formula  symmetry  method  calculated band gap [eV]
Sc₂Co₂Si  Immm, #71  LDA  0.00
Lu6IrO12  R-3  optB88-vdW  0.36